Computed values

transition-state theory with Eckart tunneling on CCSD(T)//ωB97X-D3(BJ) gives the gas-phase proton-transfer reaction SiHCl₃ + CH₃SH → SiHCl₂SCH₃ + HCl (remark: the same calculation in ωB97M-V missed its lab check on rates) a base-10 logarithm of the limiting high-pressure rate constant k∞ in cm³ molecule⁻¹ s⁻¹ at 100 °C of -31.8, a base-10 logarithm of the limiting high-pressure rate constant k∞ in cm³ molecule⁻¹ s⁻¹ at 200 °C of -28.1, a base-10 logarithm of the limiting high-pressure rate constant k∞ in cm³ molecule⁻¹ s⁻¹ at 300 °C of -25.7 and a base-10 logarithm of the limiting high-pressure rate constant k∞ in cm³ molecule⁻¹ s⁻¹ at 400 °C of -23.9.

DD-PBE0 on HSE06 geometries gives Cl on O's site next to Zr on Al's site in α-Al2O3 (R-3c) (charge 0, spin 1, about C1 symmetry, nucleus: Zr with 5 O at 2.11 to 2.31 Å and 1 Cl at 2.35 Å, part of the defect and with the most spin) (remark: the ground state is unsure) an atomic spin population (Voronoi partitioning) of 1.292 electrons.

PW6B95-D3(BJ)//ωB97X-D3(BJ) gives the reactant complex of the gas-phase protolysis BBr3 + (CH3)2NNH2 → BBr2NHN(CH3)2 + HBr (singlet) (remark: not checked against measurements) a relative enthalpy at 298 K (vs. separated reactants) of -135.7 kJ/mol.

r2SCAN+rVV10 predicts that the reaction Pb* + F* + HBr(g) → PbBr* + HF(g) at a top Pb atom (originally bonded to 7 F) on β-PbF2(111) (1.35 nm² cell) (remark: not checked against measurements; may include a rearrangement of the surface) has an energy change on ligand uptake of -0.65 eV.

r2SCAN molecular dynamics predicts that the recoil ejection of HfCl4 from the surface of initially bare amorphous HfO2, then modified (added HCl: 7.5 per nm²) (kick along the outward normal to the group HfCl4 as a whole with ligands that it shared with its neighbours, which has 2 Hf-Cl and 2 Cl-Hf bonds to the surface and whose Hf lies 2.09 Å below the highest atom, 1.19 nm² cell at 0 K) (remark: not checked against measurements; may be off, as the trajectory didn't conserve energy well; a learned potential made the glass) has a kinetic energy left in the outward centre-of-mass motion of HfCl₄ once free of the surface, estimated for a recoil of 4.046 eV of 0.23 eV.

r2SCAN+rVV10 with HSE06 band edges gives Zr on Sb's site in BiSbTe3 (P2/m) (an ordered alloy, with the pure elements as reservoirs) (remark: an unsure finite-size correction; not checked against measurements) a defect formation energy with EF halfway between the VBM and CBM of -2.25 eV and an equilibrium charge state for a mid-gap Fermi level of 1 e.

optB88-vdW//rev-vdW-DF2 gives the reaction H2* + Cl* → HCl* + H* on Si-terminated PtSi(011) (axes b < a < c) precovered with 6.3 Cl per nm² (1.58 nm² cell) (remark: the same calculation in rev-vdW-DF2 missed its lab check on clean surfaces' barriers) a ΔΔE_TS (covered − clean, each vs. gas phase) of 0.96 eV.

optB86b-vdW on r2SCAN geometries predicts that vacancy-mediated migration of In in AlV₂C (P6₃/mmc) (replacing aluminum, with an aluminum-site vacancy as its partner) (remark: not checked against measurements) has an Eb(solute–vacancy), with Eb > 0 for attraction of 0.17 eV.

r2SCAN on HSE06 geometries gives B incorporated on the C sublattice adjacent to vanadium incorporated on the Si sublattice in 4H-SiC (4H polytype, charge -1, spin 1/2, on the quasi-cubic site of C and the quasi-cubic site of Si, about Cs symmetry, nucleus: B with 3 Si at 1.92 to 1.93 Å and 1 V at 2.00 Å, part of the defect, 2.0 Å from the atom with the most spin) (remark: a mean over unlike nuclei or directions; sensitive to the k-mesh; in a test radical the isotropic part was over 25% off the all-electron value) an isotropic component of the boron-11 hyperfine interaction of -21.6 MHz and a b(¹¹B) (A∥ = a + 2b) of 1.71 MHz.

BEEF-vdW on rev-vdW-DF2 geometries predicts that an ordered monolayer of the thiol C7H8S (R-SH → RS* + ½ H2, R = benzyl) on bare Cu(100) (5.26 molecules per nm², 2 per cell) (remark: not checked against measurements; without the metal adatoms that real thiolates bind) has a SAM formation energy per molecule vs the unfunctionalized surface and gas-phase precursor (negative if exothermic) of -1.03 eV.

rev-vdW-DF2 predicts that the reaction AlHCl2* → AlHCl* + Cl* on Al/Cu-terminated η2-CuAl(001) (axes b < c < a) (remark: this method missed its lab check) has an activation energy from the adsorbed reactant of 0.41 eV and a transition-state energy referenced to the vapour-phase reactant of -1.68 eV.

r2SCAN-D4//ωB97X-D3(BJ) gives the reactant adduct in the vapor-phase ligand-exchange step TiH₂Cl₂ + BH₃ → TiH₃Cl + BH₂Cl (singlet state) (remark: not checked against measurements) a relative enthalpy at 298 K (vs. separated reactants) of -238.3 kJ/mol.

HSE06 gives Ga on Al's site next to a vacancy of Al in wurtzite AlN (P63mc) (charge 0, spin 3/2, about Cs symmetry, nucleus: Al with 4 N at 1.86 to 1.89 Å, 1.86 Å from the atom with the most spin, mean of 2 alike, the lower in isotropic coupling's size of 2 such) a ²⁷Al nuclear quadrupole coupling constant (NQCC) of -2.74 MHz, an electric field gradient asymmetry parameter of 0.62, an atomic spin population (Voronoi partitioning) of -0.001 electrons, a s-orbital spin population in the atom's PAW sphere of -0.003 electrons, a local p-channel spin population (PAW-sphere projection) of -0.004 electrons and a Nd↑ − Nd↓ in the atom's PAW sphere of 0.004 electrons.

HSE06 on r2SCAN geometries predicts that an H atom (neighbours Ga at 1.64 Å (which has 3 O), Zn at 1.73 Å (3 O); nearest O at 2.53 and 2.78 Å) at an O vacancy holding two H (charge +2; as one H on metal and a hydroxyl; the missing O was bonded to 1 Ga and 3 Zn; nearest metals Ga at 1.7 Å, Zn at 2.1 Å, Zn at 2.1 Å, Zn at 2.3 Å and Zn at 3.4 Å) in amorphous Ga-Zn-O with Ga:Zn = 1:5 (remark: such values missed their lab check, which had only other elements; a learned potential made the glass) has an electric quadrupole coupling constant C_Q of the ²H nucleus of 0.066 MHz and a quadrupolar asymmetry parameter ηQ of 0.46.

rev-vdW-DF2//r2SCAN+rVV10 predicts that the reaction O-Al(OMe)2* + H2O → O-Al(OH)(OMe)* + MeOH (co-reactant's ligand exchange; following O-H* + Al(OMe)3 → O-Al(OMe)2* + MeOH; the grafted Al is bonded to one O and one OH of the surface) on α-cristobalite SiO2(101) with 4.9 single silanols per nm² (1.63 nm² cell) (remark: r2SCAN+rVV10 missed its lab check on barriers; the path ends above the lowest product, and the step's own rise may be far lower) has an overall barrier Eb (biggest climb from any state to a downstream state, up to and including desorption) of 2.04 eV.

r2SCAN predicts that a free-standing (100) nanofilm (thickness 0.46 nm) of AlNb₃ (Pm3̄n) (3-layer slab, Al/Nb-terminated on both sides, transport along the lower-conductivity in-plane <100> direction at 300 K) (remark: not checked against measurements; magnetic here, unlike the bulk, perhaps spuriously; functionals differ widely on its moments) has a ballistic conductance per unit width at E − EF = -0.2 eV of 3.01 G₀/nm, a ballistic conductance per unit width at E − EF = -0.1 eV of 3.14 G₀/nm, a ballistic conductance per unit width at E − EF = +0.1 eV of 3.74 G₀/nm and a ballistic conductance per unit width at E − EF = +0.2 eV of 3.95 G₀/nm.